the reaction IrH* + H* → Ir* + H2* on Si-terminated IrSi(011) (axes b < a < c); harmonic transition-state theory on r²SCAN+rVV10//rev-vdW-DF2 (remark: the same calculation in rev-vdW-DF2 missed its lab check on barriers; a stray imaginary mode, so a lower structure may lie near; a lower minimum lies just before the saddle; no saddle was found on the path); log10 of the forward rate constant in s⁻¹ (200 °C, per site at unit coverages): 2.7; log10 of the forward rate constant in s⁻¹ (300 °C, per site at unit coverages): 5.1; log10 of the forward rate constant in s⁻¹ (400 °C, per site at unit coverages): 6.9
Ru(0001)-p(2×2)-O (θ = 1/4, hcp sites), P atom (in ClP; bonded to Cl, and to O and 2 Ru of the surface) of reacted PCl3 (split into ClP (on O and Ru) and 2 × Cl (on Ru)), adsorbate coverage of 0.99 per nm²; r²SCAN ΔSCF on r²SCAN+rVV10 geometries (remark: its lab check passed, but had no case like this; other products may be lower); core-level P 2p3/2 binding energy (from the Fermi level, calibrated to one measured line): 130.45 eV
BNB on the (110) surface of molybdenum; optB88-vdW//rev-vdW-DF2 (remark: the same calculation in rev-vdW-DF2 missed its lab check); formation energy (against BH3(g), NH3(g) and H2(g)): -3.27 eV
bare TiN(100), surface Ti atom (bonded to H and 5 N; 0.1 Å below the adsorbate-free surface's top heavy atom; one of 4 alike) beside reacted trisilylamine (rearranged), coverage 0.86 per nm²; PBEsol ΔSCF on r²SCAN+rVV10 geometries (remark: its lab check passed, but had no case like this; other products may be lower); core-level Ti 2p3/2 binding-energy shift (relative to the substrate's own line): -0.05 eV
gas-phase silylation SiH(N(CH3)2)3 + SiH4 → CH3N(CH3)SiH(SiH3)N(CH3)CH3 + HN(CH3)2; r²SCAN-D4//ωB97X-D3(BJ) (remark: not checked against measurements); reaction enthalpy at 298 K: 78.1 kJ/mol
gas-phase dissociation B(NMe3) → B + NMe3; CCSD(T)//ωB97X-D3(BJ) (remark: not checked against measurements); bond dissociation energy at 0 K: 0.91 eV
amorphous In-Ga-Zn oxide (In:Ga:Zn = 1:3:2), O atom (bonded to 1 In and 2 Ga; 2.98 Å from the defect) at an O vacancy holding one H (charge -1; as H on metal; the missing O was bonded to 1 Ga and 3 Zn; nearest metals Ga at 1.6 Å, Zn at 1.6 Å, Ga at 2.0 Å, Ga at 3.2 Å and Ga at 3.3 Å); HSE06 on r²SCAN geometries (remark: such values missed their lab check; a learned potential made the glass; it may ionize in a larger cell; metals trap two of the electrons, and in HSE06 such forms are almost never as stable as charge +1); quadrupole coupling C_Q of ¹⁷O: 5.28 MHz
polar orthorhombic (Pca21) Hf0.5Zr0.5O2 with Al on 3.12% of the cation sites and F on 1.56% of the anion sites, stress-free, one quasi-random Zr16Hf15AlO63F cell, uniform polarization reversal through the tetragonal structure; DFT-LDA (remark: the same calculation in r2SCAN+rVV10 missed its lab check; real films switch at far lower fields); intrinsic coercive field from the path's steepest slope (forward): 13.5 MV/cm; intrinsic coercive field from the path's steepest slope (backward): 14.9 MV/cm
4H-carborundum, Cu substituting for Si, most stable geometry for each charge state; DD-r²SCAN (remark: not checked against measurements); relaxation volume (charge -1, Fermi level at the valence band top): 3.8 Å³; relaxation volume (charge -1, Fermi level at the conduction band bottom): 3.3 Å³; slope of the formation energy with tensile biaxial strain in the (001) plane (charge -1, Fermi level at the valence band top): 0 meV/%; slope of the formation energy with tensile strain under uniaxial stress along [100] (charge -1, Fermi level at the valence band top): 0 meV/%
atomic H adsorbed on bare WC(0001), ending in W, 1.14 adsorbates per nm²; vdW-DF2; shortest bond from adsorbate H to surface W: 2.00 Å
the gas-phase reaction Mn(EtCp)2 + HF → Mn(EtCp)F + EtCpH; PBE0-D3(BJ) (remark: a ground state's spin is unsure); magnitude of the transition state's imaginary frequency: 794 cm-1; F-H distance in the transition state (breaking bond): 1.127 Å; Mn-C distance in the transition state (breaking bond): 2.888 Å; C-H distance in the transition state (forming bond): 1.408 Å; Mn-F distance in the transition state (forming bond): 1.999 Å
Al atom dissolved interstitially in amorphous Ti42Si8N50, inserted into the largest voids, then relaxed, average over sites; PBEsol on r²SCAN geometries (remark: the same calculation in r2SCAN missed its lab check; a learned potential made the glass; single hops understate the barrier to diffusion); barrier of the easiest single hop: 1.25 eV; solution energy at the easiest hop's saddle (against bulk Al): 0.67 eV
rearranged form of fluorinated monoclinic HfO2(-111), with F, after replacing 1.5 O per nm² by 2 F each, removal of one surface atom as HfF4(g), 1.31 nm² cell; RPBE//r²SCAN+rVV10 (remark: not checked against measurements; a rebuilt layer, which a real surface needn't reach; an upper bound); removal energy (at the easiest site found, with any ligands taken from the surface): 1.19 eV
free pair of neutral chromium and cobalt atoms, most stable electronic state found within the spin-unrestricted approach; scalar-relativistic r²SCAN (remark: spin-contaminated, so the true ground state's may differ); net number of unpaired spins (0.2 Å apart): 1; net number of unpaired spins (0.25 Å apart): 1; net number of unpaired spins (0.3 Å apart): 1; net number of unpaired spins (1.6 Å apart): 3; net number of unpaired spins (1.8 Å apart): 3; net number of unpaired spins (2 Å apart): 3
HCO(ads) → CH(ads) + O(ads) on Si-terminated tetragonal MoSi2(112); r²SCAN+rVV10//rev-vdW-DF2 (remark: the same calculation in rev-vdW-DF2 missed its lab check); activation barrier from the adsorbed reactant: 0.94 eV
amorphous SiO2 with 4.1 OH per nm², reaction Mo(CO)6 → Mo(CO)5* + CO at a full inhibitor layer of trimethoxy(phenyl)silane (bound by SiPh(OMe)3 + H* → SiC8H11O2* + CH4O; 2.1 per nm²), less one molecule per cell,, 1.45 nm² cell; rev-vdW-DF2//r²SCAN+rVV10 (remark: not checked against measurements; one patch of a glass that a learned potential made; the reference layer relaxed to a lower form; the slab has a lower form); transition-state energy (relative to the separated reactants): 0.66 eV; activation barrier (from the adsorbed state): 1.32 eV; shift of the transition-state energy by the inhibitor (inhibited less uninhibited surface, each at its best site): 0.14 eV; reaction energy (from the separated reactants to the adsorbed products): 0.27 eV; reaction energy (from the separated reactants to the separated products): 0.38 eV
BMe3 adsorbed on Si(100)-(2×1), with one Cl on each dimer atom, not dissociated, surface concentration 0.85E14 cm-2; HSE06-D3//r²SCAN+rVV10 (remark: not checked against measurements); adsorption energy (negative if bound): -0.29 eV
polar orthorhombic (Pca21) Hf0.5Zr0.5O2 with Sc on 12.5% of the cation sites and Nb on 12.5% of the cation sites, stress-free, one quasi-random Hf12Zr12Sc4Nb4O64 cell; DFT-LDA (remark: not checked against measurements); mean optical permittivity: 5.56
tetragonal hafnium(IV) silicate [I41/amd], interstitial Ga diffusion, path: the lowest for long-range travel along one line, charge +3; r²SCAN (remark: not checked against measurements); migration barrier at a hydrostatic volume change of -1.5%: 0.344 eV; migration barrier at a hydrostatic volume change of +1.5%: 0.273 eV; migration barrier at -2% biaxial strain in the (001) plane: 0.430 eV; migration barrier at +2% biaxial strain in the (001) plane: 0.195 eV; migration barrier at -1% strain under uniaxial stress along [100] in the most favourable orientation: 0.393 eV; migration barrier at +1% strain under uniaxial stress along [100] in the most favourable orientation: 0.338 eV
amorphous indium gallium zinc oxide with an atomic ratio of In:Ga:Zn = 3:1:1, O atom (bonded to 3 In and 1 Zn at 1.99 to 2.33 Å), pristine, quenched model 3; LAK on r²SCAN geometries (remark: such values missed their lab check; a learned potential made the glass); quadrupole coupling C_Q of ¹⁷O: -2.84 MHz
Li atom dissolved interstitially in amorphous Ta4N5, inserted into the largest voids, then relaxed, average over sites; r²SCAN (remark: not checked against measurements; a learned potential made the glass; the glass settled further at some sites); solution energy (against bulk Li): -0.99 eV
the Σ3 (112)[1-10] symmetric tilt grain boundary in CsCl-type RuAl; r²SCAN (remark: not checked against measurements); work of separation: 4.86 J/m²
Rh atom dissolved interstitially in amorphous TiN, inserted into the largest voids, then relaxed, average over sites; RPBE on r²SCAN geometries (remark: the same calculation in r2SCAN missed its lab check; a learned potential made the glass; single hops understate the barrier to diffusion); barrier of the easiest single hop: 1.58 eV; solution energy at the easiest hop's saddle (against bulk Rh): 2.19 eV
Hf,C-codoped wurtzite AlN with 4.17% of the cation sites occupied by Hf and 4.17% of the anion sites by C, zero pressure, one Al46Hf2C2N46 SQS; HSE; static permittivity perpendicular to c (at fixed strain): 8.13; static permittivity along c (at fixed strain): 11.11
non-crystalline In2O3, In atom (bonded to 5 O; 2.71 Å from the defect) at an O vacancy (charge 0; the missing O was bonded to 4 In; nearest metals In at 1.6 Å, In at 2.1 Å, In at 2.1 Å and In at 2.7 Å); HSE06 on r²SCAN geometries (remark: such values missed their lab check, which had only other elements; a learned potential made the glass; it may ionize in a larger cell); quadrupole coupling C_Q of ¹¹⁵In: 357 MHz
free pair of neutral hydrogen and tantalum atoms, most stable electronic state found within the spin-unrestricted approach; scalar-relativistic ωB97M-V (remark: unlike r2SCAN's); net number of unpaired spins (1.4 Å apart): 2
GaN (hexagonal, P63mc) with 6.25% O occupancy on the N site (2.7×10²¹ cm⁻³), periodic neutral impurities, r2SCAN lattice of the undoped host; r²SCAN (remark: not checked against measurements); mean linear lattice strain if the cell were freed: 0.407 %; lattice strain along c if the cell were freed: 0.533 %; lattice strain perpendicular to c if the cell were freed: 0.344 %; linear lattice strain per dopant density: 1.48 Å³; calculated change in the band gap from the dopants' lattice strain alone: -0.088 eV
the gas-phase addition WOF4 + H2 → WH(OH)F4; ωB97X-D3(BJ); Hirshfeld charge on the W in the first reactant: 1.01 e; H-H distance (reacting bond in the second reactant): 0.76 Å; H-H Mayer bond order (reacting bond in the second reactant): 1.00
alpha-MgPd3 [I4/mmm], r2SCAN structure; HSE06 + Boltzmann transport with a constant mean free path (remark: the same calculation in r2SCAN missed its lab check; the mean Hall coefficient's sign depends on the scattering that is assumed); ordinary weak-field Hall coefficient at 295 K (negative if electron-like) (field along a): 0.291 ×10⁻¹⁰ m³/C; ordinary weak-field Hall coefficient at 295 K (negative if electron-like) (field along c): 0.376 ×10⁻¹⁰ m³/C; ordinary weak-field Hall coefficient at 295 K (negative if electron-like) (averaged over directions): 0.319 ×10⁻¹⁰ m³/C
an isolated pair of neutral B and Sr atoms, lowest electronic state found, relative to the separate atoms; scalar-relativistic ωB97M-V (remark: not checked against measurements); interaction energy (0.4 Å apart): 827.6 eV; interaction energy (0.45 Å apart): 601.8 eV; interaction energy (0.5 Å apart): 448.3 eV; interaction energy (0.6 Å apart): 266.1 eV; interaction energy (0.7 Å apart): 168.0 eV; interaction energy (0.8 Å apart): 107.6 eV
I atom loss from gas-phase CBr3I⁻ to give CBr3⁻; ωB97M-V//ωB97X-D3(BJ) (remark: not checked against measurements); dissociation energy at 0 K: 1.13 eV
alpha-gallium mononitride, As substituting for N next to a vacant N site, charge 0, spin 1/2, about Cs symmetry, nucleus: Ga with 2 N at 1.96 to 1.97 Å, 1 As at 2.31 Å and 1 Ga at 2.61 Å, 3.15 Å from the atom with the most spin; PBEsol on HSE06 geometries (remark: the isotropic part lacks core polarization); isotropic ⁶⁹Ga hyperfine coupling a: 1012 MHz; axial ⁶⁹Ga hyperfine coupling b (A∥ = a + 2b): 29.2 MHz